Simulation summary

α-cristobalite SiO2(101) with 4.9 single silanols per nm², band of the rock of CH3 bonded to Si (mixed with the antisymmetric Si-C stretch of CH3 bonded to Si; the 2nd highest in wavenumber of 3 such; 2 modes per cell) at the reacting site before the step O-SiMe3* + MgCp2 → O-Mg(C5H5)* + Si(C5H5)Me3 (earlier: SiMe3(NMe2) binds at O-H and loses NMe2 as HNMe2), 1.6 nm² cell | DFT-PBEsol (remark: such values missed their lab check in r2SCAN+rVV10) | harmonic vibrational frequency (intensity-weighted average) 740 cm⁻¹
OH* → H* + O* step on Si-terminated Mo3Si(110) carrying a preadsorbed oxygen density of 11.8 per nm², slab cell with a surface area of 1.35 nm² | optB88-vdW//rev-vdW-DF2 (remark: the same calculation in rev-vdW-DF2 missed its lab check on clean surfaces' barriers; the surface itself rearranges; the layer has a lower arrangement that the search missed; the layer rearranges into a higher form than its reference, and a lower one may exist) | activation energy from the adsorbed reactant 1.50 eV
C-type scandium sesquioxide, palladium atom occupying a scandium lattice site (Pd_Sc), lattice site of multiplicity 8 and Wyckoff letter a, bonded to 6 O, bond lengths averaging 2.12 Å | DD-RSH-CAM (remark: a further charge may be stable) | most positive stable charge state 1 e | lowest stable defect charge state -3 e
non-crystalline Ga-Zn oxide of metal composition Ga:Zn = 1:2, Ga atom (neighbours O at 1.84, 1.86 and 1.87 Å; H at 1.66 Å; nearest metal Zn at 2.71 Å; 1.66 Å from the defect) at an O vacancy holding one H (charge +1; as H on metal; the missing O was bonded to 1 Ga and 2 Zn; nearest metals Ga at 1.7 Å, Zn at 1.9 Å, Zn at 3.3 Å, Zn at 3.3 Å and Ga at 3.3 Å) | HSE06 on r2SCAN geometries (remark: such values missed their lab check; a learned potential made the glass) | ⁷¹Ga quadrupolar coupling constant C_Q -17.2 MHz | quadrupole asymmetry parameter η 0.82
β-Ga2O3 [C2/m], Rh on Ga's site, on the Ga site with 6 O neighbours at a mean 2.00 Å, net spin 1 μB at charge +1 and 0 μB at charge 0 | HISS (remark: such values missed their lab check) | full width at half maximum of the emission band at 0 K for electron capture at charge +1 0.55 eV
non-crystalline Si2N2O, reaction Si-N + CH3OH → Si-OCH3 + H-N of one molecule with one Si-N bond, transition state, 1.75 Å bond chosen as representative, attacked site SiO_1N_3, leaving N bound to 3 Si at 87° and 134° to the reacting bond | r2SCAN+rVV10 (remark: a learned potential made the glass; other bonds change too; the attacked bond doesn't fully break) | Bader charge on Si at the site of attack 3.14 e | leaving N Bader charge -2.13 e | atoms-in-molecules (AIM) net charge of the molecule's oxygen -1.29 e | Bader charge on the transferred H atom 0.54 e
cubic yttrium sesquioxide [Ia-3, No. 206], calcium–nitrogen complex (Ca_Y–N_O), charge +2, spin 1, on the Y site with 6 O at a mean 2.28 Å, about C1 symmetry, nucleus: N with 1 O at 1.26 Å, 1 Ca at 2.45 Å and 2 Y at 2.67 to 2.70 Å, part of the defect and with the most spin | DFT-HSE06 | l = 1 component of the spin population in the atom's PAW sphere 0.865 electrons
a bilayer of WSiGeN4 (N-Si-N-W-N-Ge-N from the bottom) in AbBcBbA AcCbCcA stacking, sites lettered from the bottom, anions in capitals | HSE06-D3(BJ) on r2SCAN+rVV10 geometries (remark: not checked against measurements) | electrostatic potential difference (vacuum above minus vacuum below) -1001.9 mV